When the (1 1 0) surface of TaNb3 (Fm-3m) (9.3 Å film) is calculated with PBE, the work function Φ is 4.74 eV.
When a neutral N monovacancy (site 2 of 4) in GaAl3N4 (Cm) (under -2.25% of biaxial strain in the (001) plane ({10-11} on the underlying hexagonal axes), 32-atom cell) is calculated with PBEsol, the avg. 1NN radial relaxation around the defect (+ outward, − inward) is -0.061 Å and the maximum host-atom displacement Δr_max is 0.208 Å.
When Be2GaTi3 (P-3m1) is calculated with PBE, the density of states within about 0.2 eV of the Fermi energy is 0.761 states/eV per atom.
We ran PBE+D3(BJ) on a substitutional I impurity at the S site in In2SeS (R3m) (1 in 7) and found that its theoretical maximum gap around the Fermi energy is 0.401 eV and its theoretical HOMO-LUMO energy gap ΔEHL is 0.000 eV.
We ran MACE-MPA-0 (machine-learned potential) on a substitutional Pb impurity at the In site (site 1 of 4) in In4AlSb5 (Cm) (1 in 12) and found that its ΔE_sub is 0.64 eV.
When Bi2SbAsSeTe5 (Pm) is calculated with PET-OMAD-S+D3(BJ) (machine-learned potential), the atomic volume is 28.6 Å³ per atom.
When the (110) surface of LiI (Fm-3m) (17.0 Å film) is calculated with HSE06@PBE, the EA is 1.87 eV. In the lab, LiI (Fm-3m) shows an electron affinity of 1.4 eV.
When neutral antisite Si on the C sublattice in TaSiCSn (Pmm2) (32-atom cell, from the pure elements) is calculated with PBEsol (remark: doubtful: it includes the strain energy of another functional's geometry), the E_f is -4.79 eV.